First-principles data

compound & space group & theory & E$_f$ [eV per atom] \\
\hline
CrNi2Rh & P4/mmm & DFT-r2SCAN & -0.04 \\